LaB2C2 in I4/mcm
functional: r2SCAN meta-GGA
interband ε2 (3 eV): 6.2
interband ε2 (5 eV): 5.6

LaScSi3 in Cmcm, orthorhombic
functional: r2SCAN meta-GGA
interband ε2 (0.5 eV): 73
interband ε2 (0.75 eV): 46
interband ε2 (1 eV): 39
interband ε2 (1.25 eV): 31
interband ε2 (1.5 eV): 27
interband ε2 (2 eV): 19

Sr2Ag5In5 in Pmmm, orthorhombic
functional: r2SCAN meta-GGA
interband ε2 (0.5 eV): 61
interband ε2 (0.75 eV): 34
interband ε2 (1 eV): 21
interband ε2 (1.25 eV): 23
interband ε2 (1.5 eV): 20
interband ε2 (2 eV): 20

YbNiCu4 in F-43m, cubic
functional: r2SCAN meta-GGA
interband ε2 (3 eV): 9.1
interband ε2 (5 eV): 8.2

Zr2InSb2 in P4/mbm, tetragonal
functional: r2SCAN meta-GGA
interband ε2 (0.5 eV): 39
interband ε2 (0.75 eV): 27
interband ε2 (1 eV): 17
interband ε2 (1.25 eV): 21
interband ε2 (1.5 eV): 23
interband ε2 (2 eV): 21

Sn3SbTe2 in Immm, orthorhombic
functional: r2SCAN+rVV10
interband ε2 (3 eV): 11
interband ε2 (5 eV): 2.5

Ni5Ge in Cmmm, orthorhombic
functional: r2SCAN meta-GGA
interband ε2 (3 eV): 9.7
interband ε2 (5 eV): 7.4

LaMnGe3 in P63/mmc
functional: r2SCAN meta-GGA
interband ε2 (0.5 eV): 42
interband ε2 (0.75 eV): 39
interband ε2 (1 eV): 43
interband ε2 (1.25 eV): 35
interband ε2 (1.5 eV): 26
interband ε2 (2 eV): 23